Calculated properties

Formula	Symmetry	System	Theory	Remark	Result
an isolated pair of neutral Mo and Pd atoms	-	lowest electronic state found, spin-unrestricted	scalar-relativistic MP2	less sure, as one determinant describes the pair poorly; unlike r2SCAN's	net number of unpaired spins (2.2 Å apart) 6
the 180° domain wall on (10-10) in wurtzite Al0.833Sc0.083Ga0.083N	-	the zigzag inversion boundary IDB*, one random arrangement of 216 sites	r2SCAN on r2SCAN+rVV10 geometries	not checked against measurements	wall energy 228 mJ/m²; mean barrier for the wall to move one step, held flat 523 mJ/m²
NH₂/NH-terminated β-Si₃N₄(0001) (6.0 and 6.0 nm⁻², respectively)	-	etch step (*N)Si(OH)3 + H2O(g) → *NH + Si(OH)4(g) (H2O breaking the last Si-N back bond; once the site has reacted with 2 H2O), 1.50 nm^2 surface supercell	HSE06-D3(BJ)//r2SCAN+rVV10	r2SCAN+rVV10 missed its lab check on barriers	activation barrier (from the adsorbed state) 1.82 eV; transition-state energy (relative to the separated reactants) 1.29 eV; reverse barrier (from the adsorbed products) 2.52 eV
amorphous mixed oxide of indium, gallium and zinc in the atomic proportions 2:1:2	-	In atom (bonded to 6 O at 2.11 to 2.26 Å), non-defective cell, melt-quench realization 4	LAK on r2SCAN geometries	such values missed their lab check, which had only other elements; a learned potential made the glass	quadrupole coupling C_Q of ¹¹⁵In -52 MHz
InGaZnO4	P2/m	F on O's site next to Li on Zn's site, Ga and Zn ordered in rows, charge +1, spin 1/2, on the O site with 3 In and 1 Zn at a mean 2.12 Å, about Cs symmetry, nucleus: Zn with 4 O at 1.93 to 1.98 Å, 2.53 Å from the atom with the most spin	HSE06	the isotropic part lacks core polarization	isotropic ⁶⁷Zn hyperfine coupling a -18.1 MHz; axial ⁶⁷Zn hyperfine coupling b (A∥ = a + 2b) 2.20 MHz
reaction Sc(Cp)* → Sc* + (Cp)* on Sc/Si-terminated ScSi(010) (axes c < a < b)	-	-	rev-vdW-DF2	this method puts whole depositions too far uphill; the program warned about an electronic state	reaction energy (each species adsorbed separately) 0.82 eV
Al(CH₃CH(CH₂)CH₃)I2 on the Al/Sc-terminated Al₃Sc(111) surface	-	-	rev-vdW-DF2	some starts fell apart, so it may be short-lived	zero-point energy change on adsorption -0.01 eV; net Bader charge on the adsorbate -0.90 e; work function change on adsorption (one adsorbate per 1.16 nm²) -0.10 eV; highest harmonic wavenumber of the adsorbate 3003 cm-1
CoSi2	Fm-3m	free-standing 2.97 nm thick (111) film, 29 atomic layers, both faces Si-terminated and cut 1.53 Å above the next Si layer, 300 K, current along [1-21]	RPBE on rescaled r2SCAN geometries	not checked against measurements	ballistic conductance per width 28.3 G₀/nm; ballistic conductance per cross-sectional area 0.729 ×10¹⁵ S/m²; ratio to the bulk's ballistic conductance per area 0.914; ratio to the bulk's conductivity (at the same constant relaxation time) 0.737
amorphous mixed oxide of indium, gallium and zinc in the atomic proportions 4:2:3	-	In atom (bonded to 5 O; 3.51 Å from the defect) at an O vacancy holding one H (charge +1; as H on metal; the missing O was bonded to 1 In, 1 Ga and 1 Zn; nearest metals Ga at 1.8 Å, In at 2.1 Å, Zn at 2.4 Å, In at 3.2 Å and Zn at 3.3 Å)	r2SCAN	not checked against measurements; a learned potential made the glass; without the cell's charged background, about 0.2 eV higher per unit of positive charge; with the core hole its sign may differ	initial-state In 1s binding-energy shift (relative to its element's mean in the defect-free film) -0.04 eV; initial-state In 1s binding-energy shift (relative to the same atom without the defect) 0.14 eV
clean Si(001)-2×1, strained by +3.0% in its plane	-	reaction Al (second layer) + Si (top layer) → Al (top layer) + Si (second layer) (direct exchange between the top two layers; the two bonded atoms swap places directly, with no adatom or vacancy to help), 2.51 nm² cell	HSE06-D3(BJ)//r2SCAN+rVV10	not checked against measurements; a bare dimer is flat rather than buckled in some state; its electronic state is in doubt; on this stretched face a flat dimer may be lower	activation barrier (from an intermediate) 1.89 eV; reverse barrier 2.34 eV
aqueous cleavage of the Si-O bond of Si(OH)2-O in the ring Si(OH)2O(Si(OH)2O)2 (a cluster model of strained SiO2) by F⁻	-	3 additional explicit water molecules, 1 M etchant, associative mechanism	ωB97M-V/SMD//B3LYP-D4	this method missed its lab check; the change with temperature is unreliable	Gibbs energy barrier at 80 °C (largest rise from the reactants or any minimum reached first) 51.9 kJ/mol; log10 of the Eyring rate per bond in s⁻¹ (80 °C, 1 mol/L of etchant) 5.2
BAs	F-43m	Be on B's site at the coherent twin boundary on (111), a rotation twin, charge -1	r2SCAN (VASP)	-	Bader charge of Be (on the site nearest the fault plane) 1.5 e; shortest Be-As distance (on the site nearest the fault plane) 2.134 Å; displacement of Be off its site (on the site nearest the fault plane) 0.00 Å; Bader charge of Be (far from the fault) 1.5 e; shortest Be-As distance (far from the fault) 2.133 Å; displacement of Be off its site (far from the fault) 0.00 Å
gas-phase dissociation InMe2(hfac)⁻ → InMe(hfac)⁻ + CH3	-	hfac: hexafluoroacetylacetonato	ωB97M-V//ωB97X-D3(BJ)	not checked against measurements	dissociation energy at 0 K 2.24 eV
elementary step cyclo[CH(SiCl₂)CHCHCHCH]* ⟶ cyclo[CH(SiCl)CHCHCHCH]* + Cl* on the Ni-terminated (100) facet of δ-Ni₂Si in the cell setting b < a < c	-	-	harmonic transition-state theory on r2SCAN+rVV10//rev-vdW-DF2	the same calculation in rev-vdW-DF2 missed its lab check on barriers	log10 of the forward rate constant in s⁻¹ (200 °C) 9.1; log10 of the forward rate constant in s⁻¹ (300 °C) 9.7; log10 of the forward rate constant in s⁻¹ (400 °C) 10.2; log10 of the backward rate constant in s⁻¹ (300 °C, per site at unit coverages) 8.4
OH⁻-mediated Si–N bond breaking in the Si(NH₂)(OH)₂-NHSiH₃ cluster model of silicon nitride in water	-	3 additional explicit water molecules, 1 M etchant, associative mechanism	r2SCAN-D4/SMD//B3LYP-D4	this method missed its lab check	Gibbs energy of the third intermediate relative to the separated reactants (adduct, 25 °C) -10.8 kJ/mol; Gibbs energy of the fourth intermediate relative to the separated reactants (adduct, 25 °C) 30.1 kJ/mol; Gibbs energy of the product complex relative to the separated reactants (25 °C) -37.9 kJ/mol
non-crystalline In₂O₃	-	108 O atoms, non-defective cell, melt-quench realization 1	HSE06 on r2SCAN geometries	such values missed their lab check; a learned potential made the glass	mean size of the quadrupole coupling C_Q of ¹⁷O (over all) 3.25 MHz; mean size of the quadrupole coupling C_Q of ¹⁷O (over the 36 bonded to 3 metals) 4.59 MHz; mean size of the quadrupole coupling C_Q of ¹⁷O (over the 72 bonded to 4 metals) 2.58 MHz
interstitial H in amorphous In-Ga-Zn oxide (In:Ga:Zn = 1:3:6)	-	mean over sites	DD-PBE0 + transition-state theory with r2SCAN prefactors	a learned potential made the glass; not checked against measurements; only 15 of 32 sites gave a value; a larger cell would probably lower r2SCAN's barrier at most sites	log10 of the lowest-barrier hop's rate per second (charge -1, from H on metal to a hydroxyl, at 100 °C) -3.0; log10 of the lowest-barrier hop's rate per second (charge -1, from H on metal to a hydroxyl, at 250 °C) 1.6; log10 of the lowest-barrier hop's rate per second (charge -1, from H on metal to a hydroxyl, at 400 °C) 4.2
short-circuited V/BaTiO₃/V heterostructure (tetragonal P4mm film, all layers (001)-oriented)	-	16 cation planes thick, ending in TiO2 below and BaO above, bcc V strained to fit the film, abrupt single-domain model, polarized away from the top interface	r2SCAN+rVV10	not checked against measurements; the electrode is strained by up to 5.9%; carriers spilled into the film in r2SCAN+rVV10, so barriers and fields reflect a pinned band edge, not the interface	out-of-plane electric field in the film (negative if it opposes the polarization) 1.1 MV/cm
surface reaction NbCl₅* + SiH₃* ⟶ NbCl₄* + SiH₃Cl* on the Si-terminated NbSi₂(101̄2) slab	-	-	rev-vdW-DF2	this method missed its lab check; only an estimate, as no saddle converged; further bonds break past the saddle	activation barrier from the separately adsorbed reactants 1.55 eV
the reaction N2H4* + CH3O* → CH3OH* + NH2NH* on N-terminated ε-TaN(10-11)	-	-	rev-vdW-DF2	not checked against measurements	reaction energy (each species adsorbed separately) 0.34 eV
*SiHF → *SiH + *F on Mo₅Si₃(110) (Si-terminated)	-	-	optB88-vdW//rev-vdW-DF2	not checked against measurements	reaction energy (each species adsorbed separately) 0.33 eV
freestanding (112̄0)-oriented α-Al₂O₃ (corundum structure, R3̄c) film 8 cation layers thick	-	orientation given in the axes of a 4.8 × 4.8 × 13.0 Å cell, both faces clean	one-shot HSE06 on r2SCAN+rVV10 orbitals and geometries	not checked against measurements; the k-mesh can miss a band edge	ionisation energy (mean of both faces) 8.11 eV; electron affinity (mean of both faces) 3.03 eV; calculated band gap (counting any surface states) 5.1 eV
near-interfacial N-on-O defect (H added) in Al₂O₃ (amorphous) on In₂O₃(001) (bixbyite)	-	0.1 Å deep in bixbyite-phase In₂O₃, relative to interface 1	HISS	one site in one model; the passivant doesn't stay bonded at the defect; includes a wider rearrangement of the stack; the same calculation in HSE06 missed its lab check	transition level above valence band of bixbyite In2O3 (+4/0) 1.66 eV
CsCl-type NiAl Σ3 (112)[11̄0] symmetric tilt boundary with Mn replacing Ni	-	4.98 at/nm² of solute	PBEsol	-	magnetic moment of the Mn solute 2.15 μB